Computed values

Task: estimate the HSE06 on r2SCAN geometries result for an O atom (bonded to 1 In, 1 Ga and 1 Zn; 3.01 Å from the defect) at interstitial H (charge -1; as H on metal; nearest metals In at 1.8 Å, In at 2.8 Å, Ga at 3.0 Å, Zn at 3.2 Å and In at 3.3 Å) in a-InGaZnO<sub>4</sub> at a low density of 5.24 g/cm³ (remark: such values missed their lab check; a learned potential made the glass; usually not the lowest form at this charge; includes a lasting rearrangement of the glass).
Answer: oxygen-17 quadrupolar coupling C_Q 4.37 MHz